Simulation summary

Q: What does DFT (r2SCAN) give for BaAgF6 (C2/m)?
A: The density is 5.00 g/cm³, the energy above competing phases is -43 meV/atom and the cohesive energy is 3.53 eV/atom.

Q: What does DFT (r2SCAN) give for LaAg2 (Imma)?
A: The density is 8.04 g/cm³, the cohesive energy is 3.52 eV/atom and the states at Fermi level is 0.79 per eV per atom.

Task: estimate the DFT-PBE result for Nb3Fe (Pm-3n).
Answer: density 8.46 g/cm³, energy above competing phases 40 meV/atom, cohesive energy 6.49 eV/atom and states at Fermi level 0.90 per eV per atom

Q: What does DFT (r2SCAN) give for RbNaTa2O6 (P4/mmm)?
A: The density is 7.42 g/cm³, the energy above competing phases is 24 meV/atom and the cohesive energy is 6.33 eV/atom.

Q: What does r2SCAN+U give for FeRhO3 (R3c)?
A: The density is 6.61 g/cm³ and the energy above competing phases is 3 meV/atom.

Q: What does r2SCAN+rVV10 give for V2Co2GaSb (I-42d)?
A: The density is 7.73 g/cm³ and the cohesive energy is 4.50 eV/atom.

Q: What does DFT (r2SCAN) give for Na3PbF6 (P21/c)?
A: The density is 4.49 g/cm³, the energy above competing phases is 81 meV/atom and the cohesive energy is 3.78 eV/atom.

Q: What does DFT (r2SCAN) give for ThTaN3 (Imma)?
A: The density is 11.55 g/cm³ and the cohesive energy is 7.34 eV/atom.

Task: estimate the DFT (r2SCAN) result for CsAlF4 (P4/mmm).
Answer: density 4.36 g/cm³, energy above competing phases 10 meV/atom and cohesive energy 4.93 eV/atom

Task: estimate the DFT (r2SCAN) result for ScCoAl2 (Cmcm).
Answer: density 4.17 g/cm³, energy above competing phases 28 meV/atom, cohesive energy 4.49 eV/atom and states at Fermi level 0.68 per eV per atom

Task: estimate the DFT (r2SCAN) result for Sc2Ni2In (P4/mbm).
Answer: density 6.34 g/cm³, energy above competing phases 14 meV/atom, cohesive energy 4.48 eV/atom and states at Fermi level 0.52 per eV per atom

Q: What does r2SCAN+D4 give for LiH2PO4 (C222)?
A: The density is 2.30 g/cm³.
Experiment gives LiH2PO4 (Pna21) a density of 2.03 g/cm³.

Q: What does DFT (r2SCAN) give for Ti2SiO5 (I41/amd)?
A: The density is 3.64 g/cm³, the energy above competing phases is 19 meV/atom and the cohesive energy is 6.62 eV/atom.

Task: estimate the DFT (r2SCAN) result for coffinite (USiO4).
Answer: density 7.17 g/cm³ and cohesive energy 6.93 eV/atom
In the lab, it shows a density of 7.155 g/cm³ (coffinite (zircon type), 298 K, X-ray diffraction).

Task: estimate the DFT (r2SCAN) result for ZrCd3 (Pm-3m).
Answer: density 8.43 g/cm³, cohesive energy 2.36 eV/atom and states at Fermi level 0.76 per eV per atom

Q: What does DFT (r2SCAN) give for Be3Ti5Ta2N9 (R3m)?
A: The density is 7.27 g/cm³, the cohesive energy is 6.53 eV/atom and the states at Fermi level is 0.286 per eV per atom.

Task: estimate the DFT (r2SCAN) result for Y4Ag4O9 (R3m).
Answer: density 5.91 g/cm³, energy above competing phases 50 meV/atom and cohesive energy 5.45 eV/atom

Q: What does DFT (r2SCAN) give for KNa2VO4 (Cmcm)?
A: The density is 2.63 g/cm³, the energy above competing phases is 9 meV/atom and the cohesive energy is 4.73 eV/atom.

Task: estimate the DFT (r2SCAN) result for Mn2Co2Zn (P41212).
Answer: density 7.64 g/cm³, cohesive energy 3.55 eV/atom and states at Fermi level 0.51 per eV per atom

Q: What does DFT (r2SCAN) give for Te3O7 (C2)?
A: The density is 5.28 g/cm³, the energy above competing phases is 73 meV/atom and the cohesive energy is 3.62 eV/atom.

Q: What does r2SCAN+rVV10 give for MnFeO3(OH) (P2)?
A: The density is 4.94 g/cm³ and the cohesive energy is 4.88 eV/atom.

Task: estimate the DFT-PBE result for Ba4AuPbBi (I212121).
Answer: density 6.47 g/cm³, energy above competing phases 54 meV/atom, cohesive energy 3.00 eV/atom and states at Fermi level 0.21 per eV per atom

Task: estimate the DFT (r2SCAN) result for 1201-type TlSr2CoO5 (P4/mmm).
Answer: density 7.09 g/cm³, cohesive energy 4.70 eV/atom and states at Fermi level 0.22 per eV per atom

Task: estimate the DFT-PBE result for Ce2PtIn8 (P4/mmm).
Answer: density 8.37 g/cm³, energy above competing phases -11 meV/atom, cohesive energy 3.43 eV/atom and states at Fermi level 1.14 per eV per atom